Task: estimate the rev-vdW-DF2 result for the reaction SiF2* → SiF* + F* on Mo(111).
Answer: F-Si bond length in the transition state (breaking bond) 2.29 Å, absolute value of the transition-state imaginary frequency, frozen slab 164 cm-1, net Bader charge of the adsorbate at the transition state -1.01 e and E$_{ZPE}$(TS) − E$_{ZPE}$(IS) -0.02 eV

Q: What does rev-vdW-DF2 give for SiF$_{2}$(ads) → SiF(ads) + F(ads) on Si-terminated RhSi(011) (MnP type, axes b < a < c)?
A: The F-Si bond length in the transition state (breaking bond) is 2.29 Å, the absolute value of the transition-state imaginary frequency, frozen slab is 92 cm-1, the net Bader charge of the adsorbate at the transition state is -0.10 e and the E$_{ZPE}$(TS) − E$_{ZPE}$(IS) is -0.03 eV.

Task: estimate the rev-vdW-DF2 result for the reaction SiH2F* → SiH2* + F* on Si-terminated Mo5Si3(110).
Answer: F-Si bond length in the transition state (breaking bond) 2.62 Å, absolute value of the transition-state imaginary frequency, frozen slab 113 cm-1, net Bader charge of the adsorbate at the transition state -0.89 e and E$_{ZPE}$(TS) − E$_{ZPE}$(IS) -0.05 eV

Q: What does rev-vdW-DF2 give for the reaction SiH2F* → SiH2* + F* on Ni/Si-terminated NiSi(111)?
A: The F-Si bond length in the transition state (breaking bond) is 2.46 Å, the absolute value of the transition-state imaginary frequency, frozen slab is 138 cm-1, the net Bader charge of the adsorbate at the transition state is -0.42 e and the E$_{ZPE}$(TS) − E$_{ZPE}$(IS) is -0.05 eV.

Task: estimate the rev-vdW-DF2 result for the surface reaction SiClF_ad → SiCl_ad + F_ad on Si-precovered, Si-terminated C54-TiSi$_{2}$(111) (17.6 Si_ad nm⁻²) (A = 1.36 nm²) (remark: the layer has a lower arrangement that the search missed; the surface itself rearranges; the layer rearranges into a lower form than its reference; the search may have missed a lower arrangement of the layer).
Answer: F-Si bond length in the transition state (breaking bond) 2.21 Å, absolute value of the transition-state imaginary frequency, frozen slab 111 cm-1, net Bader charge of the adsorbate at the transition state -0.76 e and E$_{ZPE}$(TS) − E$_{ZPE}$(IS) -0.04 eV

Task: estimate the rev-vdW-DF2 result for SiH$_{2}$F* → SiH$_{2}$* + F* on Si/Ti-terminated Ti$_{5}$Si$_{3}$(0001) (remark: the program warned about an electronic state; the barrier may be too low, as DFT didn't follow the whole path).
Answer: F-Si bond length in the transition state (breaking bond) 2.34 Å, absolute value of the transition-state imaginary frequency, frozen slab 132 cm-1, net Bader charge of the adsorbate at the transition state -1.05 e and E$_{ZPE}$(TS) − E$_{ZPE}$(IS) -0.04 eV

Task: estimate the rev-vdW-DF2 result for F atom transfer from adsorbed SiH$_{3}$F to the Si-terminated (112) surface of tetragonal WSi$_{2}$, leaving SiH$_{3}$*.
Answer: F-Si bond length in the transition state (breaking bond) 1.82 Å, absolute value of the transition-state imaginary frequency, frozen slab 173 cm-1, net Bader charge of the adsorbate at the transition state -0.33 e and E$_{ZPE}$(TS) − E$_{ZPE}$(IS) -0.03 eV

Task: estimate the rev-vdW-DF2 result for scission of chemisorbed SiFI into adsorbed SiI and adsorbed F on CsCl-type RuSi(110) with Ru/Si termination.
Answer: F-Si bond length in the transition state (breaking bond) 2.30 Å, absolute value of the transition-state imaginary frequency, frozen slab 93 cm-1, net Bader charge of the adsorbate at the transition state -0.32 e and E$_{ZPE}$(TS) − E$_{ZPE}$(IS) -0.02 eV

Task: estimate the rev-vdW-DF2 result for SiFI2(a) → SiI2(a) + F(a) on the Si-terminated (10-12) face of TaSi2.
Answer: F-Si bond length in the transition state (breaking bond) 2.16 Å, absolute value of the transition-state imaginary frequency, frozen slab 146 cm-1, net Bader charge of the adsorbate at the transition state -0.84 e and E$_{ZPE}$(TS) − E$_{ZPE}$(IS) -0.03 eV

Q: What does rev-vdW-DF2 give for the surface reaction SiH$_{2}$F_ads → SiH$_{2}$_ads + F_ads on single-crystal Ir(211)?
A: The F-Si bond length in the transition state (breaking bond) is 2.42 Å, the absolute value of the transition-state imaginary frequency, frozen slab is 191 cm-1, the net Bader charge of the adsorbate at the transition state is 0.22 e and the E$_{ZPE}$(TS) − E$_{ZPE}$(IS) is -0.04 eV.

Q: What does rev-vdW-DF2 give for the reaction SiHF* → SiH* + F* on Si-terminated IrSi(011) (axes b < a < c)?
A: The F-Si bond length in the transition state (breaking bond) is 2.39 Å, the absolute value of the transition-state imaginary frequency, frozen slab is 28 cm-1, the net Bader charge of the adsorbate at the transition state is 0.32 e and the E$_{ZPE}$(TS) − E$_{ZPE}$(IS) is -0.03 eV.

Task: estimate the rev-vdW-DF2 result for bond scission in SiCl$_{2}$F* yielding SiCl$_{2}$* + F* on hexagonal MoSi$_{2}$(10$\bar{1}$1) terminated by Si atoms.
Answer: F-Si bond length in the transition state (breaking bond) 1.99 Å, absolute value of the transition-state imaginary frequency, frozen slab 78 cm-1, net Bader charge of the adsorbate at the transition state -0.69 e and E$_{ZPE}$(TS) − E$_{ZPE}$(IS) -0.02 eV

Task: estimate the rev-vdW-DF2 result for SiClF* -> SiCl* + F* on PtSi(011) with Si termination, in the b < a < c setting.
Answer: F-Si bond length in the transition state (breaking bond) 2.13 Å, absolute value of the transition-state imaginary frequency, frozen slab 109 cm-1, net Bader charge of the adsorbate at the transition state 0.10 e and E$_{ZPE}$(TS) − E$_{ZPE}$(IS) -0.02 eV